Calculated properties

Compound & Space group & Functional & Result \\
\hline
Ca2Co2CSi & C2/m, no. 12 & LDA & density of states N(E) averaged over approximately E_F ± 0.4 eV 0.421 states/eV per atom \\
InAl2PBi2 & P3m1, no. 156 & GGA-PBEsol & lowest zone-centre optic mode frequency (negative when imaginary) 22.45 cm-1 \\
Hg2SiS4 & I-42m, no. 121 & HSE & computed energy gap 2.07 eV \\
Zr8Co2CuNi & P422, no. 89 & HSE03 & density of states N(E) averaged over approximately E_F ± 0.4 eV 0.909 states/eV per atom \\